Task: estimate the MS-PBEl result for Pd2GeO6 (C2/m, No. 12).
Answer: hole mass (harmonic mean over directions) 2.383 m_e

Q: What does rev-vdW-DF2 give for PtSi2O4 (P2_1/c, No. 14)?
A: The hole mass (harmonic mean over directions) is 0.633 m_e and the median energy of the optical transitions is 5.932 eV.

Task: estimate the AM05 result for LaAlF6 (Fm-3m) (+2% uniaxial strain along [110]) (remark: doubtful).
Answer: hole mass (harmonic mean over directions) 5.385 m_e

Q: What does r2SCAN give for TiZnCl6 (Fm-3m, No. 225) (remark: doubtful)?
A: The hole mass (harmonic mean over directions) is 1.323 m_e.

Task: estimate the HSE06+D3(BJ) result for CI3F (Pnma, No. 62) (at p = 6 GPa) (remark: doubtful).
Answer: hole mass (harmonic mean over directions) 0.729 m_e

Task: estimate the BLYP+D3(BJ) result for CdCs4As2 (R-3m, No. 166).
Answer: hole mass (harmonic mean over directions) 1.170 m_e, shear modulus (Hill average) 5.58 GPa, Young's modulus (Hill average) 14.87 GPa, elastic constant C11 23.96 GPa and elastic constant C12 11.10 GPa

Q: What does r2SCAN give for ZnCd4Se2Te3 (Cm) (on the lattice of ZnHg4Se2Te3)?
A: The hole mass (harmonic mean over directions) is 0.455 m_e.

Q: What does r2SCAN+D3(BJ)-ATM give for Ag2NaRbSe2 (C2/m, No. 12)?
A: The hole mass (harmonic mean over directions) is 1.090 m_e.

Task: estimate the r2SCAN+D4 result for Ga2Te2ClBr (P1, No. 1) (chemically ordered, P1).
Answer: hole mass (harmonic mean over directions) 0.525 m_e and energy relative to the Cm order 0.520 meV/atom

Q: What does PBEsol give for CuAuPb2S2F2 (P-4m2, No. 115)?
A: The hole mass (harmonic mean over directions) is 0.633 m_e.

Task: estimate the optB88-vdW result for C6Br4O6Ru2 (C2/m) (+3.6% shear strain between [100] and [010]) (remark: doubtful).
Answer: hole mass (harmonic mean over directions) 6.103 m_e

Task: estimate the mBJ result for ZnPb3Se4 (P-43m, No. 215).
Answer: hole mass (harmonic mean over directions) 0.618 m_e and median energy of the optical transitions 4.695 eV

Task: estimate the PBEsol result for MgCa2O2I2 (C2/m, No. 12).
Answer: hole mass (harmonic mean over directions) 0.722 m_e and median energy of the optical transitions 6.618 eV

Q: What does PBEsol give for scheelite-type KTcO4 (I41/a) (-0.8% biaxial strain in the (001) plane) (remark: doubtful)?
A: The hole mass (harmonic mean over directions) is 4.764 m_e.

Q: What does PBEsol give for HgZn3Se2Te2 (Amm2, No. 38)?
A: The hole mass (harmonic mean over directions) is 0.102 m_e and the median energy of the optical transitions is 3.917 eV.

Task: estimate the r2SCAN result for Mg2C (Fm-3m) (remark: doubtful).
Answer: hole mass (harmonic mean over directions) 0.382 m_e

Q: What does r2SCAN+rVV10 give for KHCl2 (P2_1/m, No. 11)?
A: The hole mass (harmonic mean over directions) is 2.145 m_e, the shear modulus (Hill average) is 5.34 GPa, the Young's modulus (Hill average) is 13.52 GPa and the Poisson's ratio (Hill average) is 0.267.

Q: What does PBEsol give for Ag6AsPO8 (R3, No. 146) (biaxially strained by -3% in the (10-10) plane) (remark: doubtful: the cell isn't fully relaxed)?
A: The hole mass (harmonic mean over directions) is 2.378 m_e, the energy relative to the unstrained cell is 3.543 meV/atom and the mean in-plane stress, positive in tension is -1.140 GPa.

Q: What does PBEsol give for Al4P3Sb (P-4m2, No. 115) (same cell size and shape as Al4As3Sb) (remark: doubtful)?
A: The hole mass (harmonic mean over directions) is 0.353 m_e.

Task: estimate the r2SCAN result for MnCuNaSe2 (Cm, No. 8) (biaxially strained by +1.6% in the (001) plane) (remark: doubtful).
Answer: hole mass (harmonic mean over directions) 0.457 m_e

Q: What does MS-PBEl give for Hg3Pb2S4Se (Imm2, No. 44)?
A: The hole mass (harmonic mean over directions) is 0.509 m_e.

Task: estimate the rVV10 result for C9H7P3 (P-1, No. 2).
Answer: hole mass (harmonic mean over directions) 1.834 m_e

Q: What does PBEsol give for Pb5S2SeTe2 (I4mm, No. 107) (biaxially strained by +2% in the (110) plane) (remark: doubtful)?
A: The hole mass (harmonic mean over directions) is 0.270 m_e.

Q: What does PBEsol give for Y2C3N6 (C2/m, No. 12) (+2% axial strain along [010] at fixed cross-section) (remark: doubtful)?
A: The hole mass (harmonic mean over directions) is 1.491 m_e.